First-principles data

Calculations on an O atom (bonded to 2 In and 1 Ga at 1.83 to 2.13 Å) in amorphous InGaZnO4 of low density (5.53 g/cm³) (defect-free, quenched sample 2) with DFT (r2SCAN) (remark: such values missed their lab check; a learned potential made the glass) yield a C_Q(¹⁷O) of 4.36 MHz and an EFG tensor asymmetry of 0.23.